Within r²SCAN+rVV10, potassium lithium protactinium selenide (KLiPaSe3) (Cmcm) is found to have a net magnetization of 0.00 μB/atom.
bismuth nickel osmium oxide (Bi2NiOsO8) (P-1) was studied in r²SCAN+U, where its net magnetization equals 0.00 μB/atom.
VIBr (P21/m) was studied in r²SCAN+U+rVV10, where its net magnetization equals 0.00 μB/atom.
rubidium lead neptunium oxide (Rb2PbNpO6) (Fm-3m) was studied in r2SCAN, where its net magnetization equals 0.00 μB/atom.
scandium americium tantalum oxide (ScAm2TaO6) (P21/c) was studied in r2SCAN, where its net magnetization equals 0.00 μB/atom.
Within r2SCAN, ScVN2 (R-3m) is found to have a net magnetization of 0.00 μB/atom.
Within r²SCAN+rVV10, RbOsOCl4 (C2/m) is found to have a net magnetization of 0.00 μB/atom.
CdAm6Si2S14 (P3) was studied in r2SCAN, where its net magnetization equals 1.57 μB/atom.